## 2H-tungsten diselenide (P6_3/mmc), O_Se–V_Se, 2H polytype, at the measured lattice, charge -1, Cs but nearly C3v symmetry, local vibrational mode: the 2nd highest of 3
r²SCAN results
mode frequency (harmonic): 493 1/cm
harmonic wavenumber after ¹⁶O → ¹⁸O isotopic substitution of the defect's oxygen: 466 1/cm

## zinc-blende indium phosphide (F-43m), Be_In–Sn_In, charge 0, Cs symmetry, local vibrational mode: the 5th highest of 6, in a phonon gap
r²SCAN results
remark: its lab check passed, but had no case like this
mode frequency (harmonic): 244 1/cm

## Si(110) slab with H atoms on the remaining surface sites, band of the Ge-H stretch of GeH bonded to Ge and two Si (one mode per cell) at the reacting site after the step PH3(g) → PH2* + H* (at two bonded surface atoms (bare Ge and bare Ge)), 1.3 nm² surface cell
GGA-PBEsol results
remark: the product may have lower forms
harmonic normal-mode frequency: 2002 1/cm

## OH-terminated α-Al2O3(0001) with 15.3 bridging OH nm⁻², band of the skeletal bend at C bonded to three C and Ru (the higher in wavenumber of 2 such; one mode per cell) at the reacting site after the step Ru(dmbd)(CO)3 → Ru(dmbd)(CO)2* + CO (dmbd = 2,3-dimethylbutadiene), 1.4 nm² surface cell
rev-vdW-DF2 results
remark: such values missed their lab check in r2SCAN+rVV10; the product may have lower forms
harmonic normal-mode frequency: 600 1/cm

## OH-terminated amorphous SiO2 (4.1 OH nm⁻²), band of the wag of CH2 bonded to C and N (mixed with the umbrella of CH3 bonded to C; 2 modes per cell) at the reacting site before the step O-H* + (O)2Hf(NEtMe)2* → (O)3Hf(NEtMe)* + HNEtMe (earlier: Hf(NEtMe)4 binds at O-H and loses NEtMe as HNEtMe, then the grafted group loses NEtMe as HNEtMe to another O-H), 1.5 nm² surface cell
rev-vdW-DF2 results
remark: such values missed their lab check in r2SCAN+rVV10; one small patch, and a learned potential made the glass
intensity-weighted band center in the harmonic approximation: 1345 1/cm

## bare Mo(110), band of the C-H stretch of CH3 bonded to Mo and Si (the 3rd highest in wavenumber of 3 such; one mode per cell) at the reacting site before the step F* + SiMe3* → SiMe3F (earlier: SiMe3F dissociates at its bond to F), 1.1 nm² cell
r²SCAN+rVV10 results
remark: such values missed their lab check in r2SCAN+rVV10
harmonic normal-mode frequency: 2600 1/cm
anharmonic vibrational frequency in the Morse approximation: 2470 1/cm
harmonic band position after H → D exchange: 1899 1/cm

## zinc-blende GaAs (F-43m), vacancy of As next to interstitial H, charge 0, Cs symmetry, local vibrational mode: the highest of 3, mainly a stretch of Ga-H
PBEsol at r²SCAN's lattice results
remark: the cell may be too small
harmonic wavenumber for a supercell of 64 lattice sites with single-k-point sampling: 1764 1/cm

## wurtzite GaN (P63mc), Al on Ga's site next to B on Ga's site, charge +1, Cs symmetry, local vibrational mode: the 7th highest of 10 found about its light atoms, in a phonon gap
r²SCAN results
remark: its lab check passed, but had no case like this; further local modes may be missing
mode frequency (harmonic): 413 1/cm
ω_harm (defect B: ¹¹B → ¹⁰B): 416 1/cm

## (0001) surface of β-Si3N4 bearing 6.0 NH2 and 6.0 NH per square nanometer, band of the antisymmetric C-H stretch of CH3 bonded to C (12 modes per cell) at the reacting site after the step N-H* + Mo(NtBu)2(NMe2)2 → N-Mo(NtBu)2(NMe2)* + HNMe2, 1.5 nm² surface cell
GGA-PBEsol results
remark: such values missed their lab check in r2SCAN+rVV10; the product may have lower forms
intensity-weighted band center in the harmonic approximation: 3032 1/cm

## ferroelectric orthorhombic hafnium oxide, Si_Hf–O_i, charge -2, at a 3-fold site of O, C1 symmetry, local vibrational mode: the 3rd highest of 3 found about its light atoms
RPBE at r²SCAN's lattice results
remark: its lab check passed, but had no case like this; may lie within the host's longitudinal optical band
mode frequency (harmonic): 802 1/cm

## zinc-blende aluminum arsenide, V_As–H_i, charge 0, C2v symmetry, local vibrational mode: the 7th highest of 7, mostly of atoms other than the defect's H, in a phonon gap
r²SCAN results
remark: its lab check passed, but had no case like this; the cell may be too small; may depend on the cell's size and k-points
mode frequency (harmonic): 226 1/cm

## bare Ru(0001) surface, band of the antisymmetric C-H stretch of CH3 bonded to N (2 modes per cell) at the reacting site before the step NMe2* → MeN=CH2* + H* (earlier: NMe2 is adsorbed alone), 1.0 nm² surface cell
rev-vdW-DF2 results
remark: such values missed their lab check in r2SCAN+rVV10
intensity-weighted band center in the harmonic approximation: 2950 1/cm

## bixbyite indium oxide, N_O–Zn_In, charge +4, C1 symmetry, local vibrational mode: the 3rd highest of 4 found about its light atoms
HSE06 at r²SCAN's lattice results
remark: its lab check passed, but had no case like this; the defect has a further local mode, which wasn't calculated
mode frequency (harmonic): 835 1/cm

## zinc-blende SiGe, B_Ge–P_Ge, an ordered alloy, charge 0, Cs symmetry, local vibrational mode: the 10th highest of 10, in a phonon gap
r²SCAN results
remark: its lab check passed, but had no case like this
mode frequency (harmonic): 250 1/cm

## HZO (Pc), Sc_Hf–Si_Hf, polar orthorhombic phase, Hf and Zr in alternate (001) planes, charge -1, C1 symmetry, local vibrational mode: the highest of 3, mainly a stretch of O-Si
r²SCAN results
remark: its lab check passed, but had no case like this; the structure may be metastable in r2SCAN
mode frequency (harmonic): 885 1/cm
harmonic frequency with the defect's ²⁸Si replaced by ³⁰Si: 881 1/cm
harmonic vibrational frequency with ¹⁸O substituted for ¹⁶O at an O site 1.67 Å from the defect Si atom: 855 1/cm

## bare Ir(111), band of the skeletal bend at CH bonded to two C and Ir (the 2nd highest in wavenumber of 3 such; 2 modes per cell) at the reacting site before the step C5H5* + H* → CpH (earlier: CpH dissociates at a bond to H), 1.0 nm² cell
r²SCAN+rVV10 results
remark: such values missed their lab check in r2SCAN+rVV10
intensity-weighted band center in the harmonic approximation: 626 1/cm
harmonic band position after H → D exchange: 541 1/cm

## adsorbate-free MgO(100), band of the umbrella of CH3 bonded to Mg and Si (one mode per cell) at the reacting site after the step SiMe3(NMe2) → SiMe3* + NMe2*, 1.4 nm² surface cell
r²SCAN+rVV10 results
remark: such values missed their lab check in r2SCAN+rVV10; the product may have lower forms
harmonic normal-mode frequency: 1245 1/cm
harmonic band position after H → D exchange: 976 1/cm

## bare Co(0001) surface, band of the bend of NH bonded to C and two Co (mixed with the bend of CH bonded to two C; the highest in wavenumber of 3 such; one mode per cell) at the reacting site after the step aniline → NHPh* + H* (aniline dissociates at a bond to H), 0.8 nm² surface cell
r²SCAN+rVV10 results
remark: such values missed their lab check in r2SCAN+rVV10; the product may have lower forms
harmonic normal-mode frequency: 1155 1/cm

## cubic carbon (Fd-3m), Sn_C–C_i, charge +1, Cs symmetry, local vibrational mode: the 2nd highest of 4 found about its light atoms
RPBE at r²SCAN's lattice results
remark: the defect has a further local mode, which wasn't calculated
mode frequency (harmonic): 1676 1/cm

## cubic boron arsenide, C_As–H_i, charge -1, C3v symmetry, local vibrational mode: the 2nd highest of 7 found about its light atoms, a bend or wag of H across its bond to B, 2-fold degenerate
RPBE at r²SCAN's lattice results
remark: further local modes may be missing
harmonic wavenumber for a supercell of 64 lattice sites with single-k-point sampling: 882 1/cm

## 4H-silicon carbide, N_C–P_Si, 4H polytype, charge 0, Cs symmetry, local vibrational mode: the 2nd highest of 3, mostly of atoms other than the defect's P and N, in a phonon gap
r²SCAN results
remark: its lab check passed, but had no case like this
mode frequency (harmonic): 695 1/cm
wavenumber ν̃ in the harmonic approximation (C-13 rather than C-12 at a site 1.80 Å away from the defect's P): 689 1/cm

## CuAu-I ordered InGaAs2, Si_In–Zn_Ga, In and Ga in alternate (001) planes (the real alloy is mostly random), charge 0, C1 symmetry, local vibrational mode: the 3rd highest of 3
RPBE at r²SCAN's lattice results
harmonic wavenumber for a supercell of 64 lattice sites with single-k-point sampling: 352 1/cm

## zircon (ZrSiO4), La_Zr–H_i, charge 0, C1 symmetry, local vibrational mode: the 3rd highest of 4, mostly of atoms other than the defect's H, in a phonon gap
RPBE at r²SCAN's lattice results
remark: its lab check passed, but had no case like this
harmonic wavenumber for a supercell of 96 lattice sites with single-k-point sampling: 788 1/cm

## cubic gallium phosphide, O_P–H_i, charge +2, Cs symmetry, local vibrational mode: the highest of 4, mainly a stretch of O-H
PBEsol at r²SCAN's lattice results
harmonic wavenumber for a supercell of 64 lattice sites with single-k-point sampling: 3417 1/cm